formula, case, functional, remark, result
gaseous SiMe3(CF3), name: trimethyl(trifluoromethyl)silane, binary-encounter-Bethe (BEB) theory on Hartree-Fock orbitals with an ωB97M-V threshold, this method missed its lab check, σ_max (total electron-impact ionization) 15.1 Å²
gaseous SnBr4, name: tin tetrabromide, binary-encounter-Bethe (BEB) theory on Hartree-Fock orbitals with an ωB97M-V threshold, this method missed its lab check, σ_max (total electron-impact ionization) 18.5 Å²
gaseous SbO2(OH), name: hydroxodioxoantimony, binary-encounter-Bethe (BEB) theory on Hartree-Fock orbitals with an ωB97M-V threshold, this method missed its lab check, σ_max (total electron-impact ionization) 7.74 Å²
gaseous CF3OCF=CF2, name: perfluoro(methyl vinyl ether), binary-encounter-Bethe (BEB) theory on G0W0 levels//ωB97X-D3(BJ), this method missed its lab check, σ_max (total electron-impact ionization) 12.7 Å²
gaseous WHCl2, name: dichlorohydridotungsten, binary-encounter-Bethe (BEB) theory on G0W0 levels//ωB97X-D3(BJ), not checked against measurements, σ_max (total electron-impact ionization) 13.0 Å²; electron energy E_max at peak ionization cross section 66 eV
gaseous TeCl(NHMe), name: chloro(methylamido)tellurium, binary-encounter-Bethe (BEB) theory on G0W0 levels//ωB97X-D3(BJ), this method missed its lab check, σ_max (total electron-impact ionization) 14.6 Å²
gaseous Mn(EtCp)(OH), name: (ethylcyclopentadienyl)(hydroxo)manganese, binary-encounter-Bethe (BEB) theory on Hartree-Fock orbitals with an ωB97M-V threshold, not checked against measurements; its ionization threshold is unsure, σ_max (total electron-impact ionization) 20.4 Å²; electron energy E_max at peak ionization cross section 80 eV
gaseous IO, name: iodine monoxide, binary-encounter-Bethe (BEB) theory on Hartree-Fock orbitals with an ωB97M-V threshold, this method missed its lab check, σ_max (total electron-impact ionization) 5.92 Å²
gaseous TiCl, name: titanium monochloride, binary-encounter-Bethe (BEB) theory on G0W0 levels//ωB97X-D3(BJ), not checked against measurements, σ_max (total electron-impact ionization) 8.77 Å²; electron energy E_max at peak ionization cross section 62 eV
gaseous P(OH), name: hydroxophosphorus, binary-encounter-Bethe (BEB) theory on G0W0 levels//ωB97X-D3(BJ), this method missed its lab check, σ_max (total electron-impact ionization) 5.64 Å²
gaseous C2F5Cl, name: chloropentafluoroethane, binary-encounter-Bethe (BEB) theory on G0W0 levels//ωB97X-D3(BJ), this method missed its lab check, σ_max (total electron-impact ionization) 11.4 Å²
gaseous GeCl2(OH), name: dichloro(hydroxo)germanium, binary-encounter-Bethe (BEB) theory on G0W0 levels//ωB97X-D3(BJ), this method missed its lab check, σ_max (total electron-impact ionization) 11.8 Å²
gaseous GaCl(OMe), name: chloro(methoxo)gallium, binary-encounter-Bethe (BEB) theory on G0W0 levels//ωB97X-D3(BJ), this method missed its lab check, σ_max (total electron-impact ionization) 11.2 Å²
gaseous ZnH(NEt2), name: (diethylamido)hydridozinc, binary-encounter-Bethe (BEB) theory on Hartree-Fock orbitals with an ωB97M-V threshold, this method missed its lab check, σ_max (total electron-impact ionization) 16.1 Å²
gaseous LaCl3(NMe3), name: trichloro(trimethylamine)lanthanum, binary-encounter-Bethe (BEB) theory on G0W0 levels//ωB97X-D3(BJ), not checked against measurements, σ_max (total electron-impact ionization) 27.0 Å²; electron energy E_max at peak ionization cross section 70 eV
gaseous Y(MeCp), name: (methylcyclopentadienyl)yttrium, binary-encounter-Bethe (BEB) theory on G0W0 levels//ωB97X-D3(BJ), not checked against measurements; a ground state's spin is unsure, σ_max (total electron-impact ionization) 21.7 Å²; electron energy E_max at peak ionization cross section 60 eV
gaseous ScCl3(py), name: trichloro(pyridine)scandium, binary-encounter-Bethe (BEB) theory on G0W0 levels//ωB97X-D3(BJ), not checked against measurements, σ_max (total electron-impact ionization) 26.5 Å²; electron energy E_max at peak ionization cross section 72 eV
gaseous AlS, name: aluminium monosulfide, binary-encounter-Bethe (BEB) theory on Hartree-Fock orbitals with an ωB97M-V threshold, this method missed its lab check, σ_max (total electron-impact ionization) 8.30 Å²
gaseous Sc(SiMe3)Cl2, name: dichloro(trimethylsilyl)scandium, binary-encounter-Bethe (BEB) theory on G0W0 levels//ωB97X-D3(BJ), not checked against measurements, σ_max (total electron-impact ionization) 24.4 Å²; electron energy E_max at peak ionization cross section 67 eV
gaseous Ta(NEt)H3, name: (ethylimido)trihydridotantalum, binary-encounter-Bethe (BEB) theory on G0W0 levels//ωB97X-D3(BJ), not checked against measurements, σ_max (total electron-impact ionization) 14.7 Å²; electron energy E_max at peak ionization cross section 69 eV
gaseous Ti(NMe2)3(OSiH3), name: tris(dimethylamido)(siloxo)titanium, binary-encounter-Bethe (BEB) theory on G0W0 levels//ωB97X-D3(BJ), not checked against measurements, σ_max (total electron-impact ionization) 36.4 Å²; electron energy E_max at peak ionization cross section 74 eV
gaseous BMe2(OSiMe3), name: dimethyl(trimethylsiloxy)borane, binary-encounter-Bethe (BEB) theory on G0W0 levels//ωB97X-D3(BJ), this method missed its lab check, σ_max (total electron-impact ionization) 22.7 Å²
gaseous SnCl(OH)3, name: chlorotrihydroxotin, binary-encounter-Bethe (BEB) theory on Hartree-Fock orbitals with an ωB97M-V threshold, this method missed its lab check, σ_max (total electron-impact ionization) 10.9 Å²
gaseous Si(NMe2)3(NEtMe), name: tris(dimethylamino)(ethylmethylamino)silane, binary-encounter-Bethe (BEB) theory on G0W0 levels//ωB97X-D3(BJ), this method missed its lab check, σ_max (total electron-impact ionization) 41.3 Å²
gaseous Sn(OH)(acac), name: (acetylacetonato)(hydroxo)tin, binary-encounter-Bethe (BEB) theory on G0W0 levels//ωB97X-D3(BJ), this method missed its lab check, σ_max (total electron-impact ionization) 21.4 Å²
gaseous LuF2, name: lutetium difluoride, binary-encounter-Bethe (BEB) theory on G0W0 levels//ωB97X-D3(BJ), not checked against measurements, σ_max (total electron-impact ionization) 6.88 Å²; electron energy E_max at peak ionization cross section 108 eV
gaseous CrO2(NH2)2, name: diamidodioxochromium, binary-encounter-Bethe (BEB) theory on G0W0 levels//ωB97X-D3(BJ), not checked against measurements; a structure keeps a stray imaginary mode, σ_max (total electron-impact ionization) 12.2 Å²; electron energy E_max at peak ionization cross section 89 eV
gaseous SeMe(tBu), name: (tert-butyl)(methyl)selenium, binary-encounter-Bethe (BEB) theory on Hartree-Fock orbitals with an ωB97M-V threshold, this method missed its lab check, σ_max (total electron-impact ionization) 17.9 Å²
gaseous InMe2(OtBu), name: (tert-butoxo)dimethylindium, binary-encounter-Bethe (BEB) theory on G0W0 levels//ωB97X-D3(BJ), this method missed its lab check, σ_max (total electron-impact ionization) 24.9 Å²
gaseous InBr3(py), name: tribromo(pyridine)indium, binary-encounter-Bethe (BEB) theory on Hartree-Fock orbitals with an ωB97M-V threshold, this method missed its lab check, σ_max (total electron-impact ionization) 26.9 Å²
gaseous AuMe(PMe3), name: methyl(trimethylphosphine)gold, binary-encounter-Bethe (BEB) theory on G0W0 levels//ωB97X-D3(BJ), not checked against measurements, σ_max (total electron-impact ionization) 24.6 Å²; electron energy E_max at peak ionization cross section 70 eV
gaseous Cr(C6H6)(CO)3, name: (benzene)tricarbonylchromium, binary-encounter-Bethe (BEB) theory on Hartree-Fock orbitals with an ωB97M-V threshold, not checked against measurements; its ionization threshold is unsure, σ_max (total electron-impact ionization) 23.4 Å²; electron energy E_max at peak ionization cross section 87 eV